crystal; symmetry; system; functional; result
TiGe2O6; C2/c; V on Ti's site; r²SCAN with HSE06 band edges; "(+/0) level relative to the valence band maximum 2.69 eV; (+/0) level's depth below the conduction band minimum 2.44 eV; (0/-) level relative to the valence band maximum 3.65 eV; (0/-) level's depth below the conduction band minimum 1.48 eV"
cadmium silicon phosphide (CdSiP2); I-42d; P_{Cd}; HSE06; "(0/-) level relative to the valence band maximum 1.37 eV; (0/-) level's depth below the conduction band minimum 0.64 eV"
KSi2P3; C2/c; interstitial K; r²SCAN with HSE06 band edges; "(+/0) level relative to the valence band maximum 1.64 eV; (+/0) level's depth below the conduction band minimum 0.04 eV"
Si2Se3S; Cm; V_{S}; DD-RSH-CAM; "(0/-) level relative to the valence band maximum 3.33 eV; (0/-) level's depth below the conduction band minimum 0.33 eV"